pristine AlN (10$\bar{1}$0) facet, surface Al atom (bonded to 3 N, and to B of the adsorbate; level with the adsorbate-free surface's top heavy atom) beside reacted B2H6 (rearranged), adsorption density 1.08 nm⁻²
functional: PBEsol ΔSCF on r2SCAN+rVV10 geometries
remark: its lab check passed, but had no case like this; its calibration, in a metal, may not carry over; other products may be lower
core-level Al 2p3/2 binding energy (from the vacuum level of the adsorbate-free surface, calibrated to one measured line): 78.79 eV

bare α-Al$_{2}$O$_{3}$ (0001) substrate, surface Al atom (bonded to 4 O, and to Cl of the adsorbate; 0.8 Å above the adsorbate-free surface's top heavy atom) beside reacted WOCl4 (split into Cl2OW (on Al and O) and 2 × Cl (on Al)), adsorption density 0.73 nm⁻²
functional: r2SCAN ΔSCF on r2SCAN+rVV10 geometries
remark: its lab check passed, but had no case like this; its calibration, in a metal, may not carry over; other products may be lower
core-level Al 2p3/2 binding energy (from the vacuum level of the adsorbate-free surface, calibrated to one measured line): 78.78 eV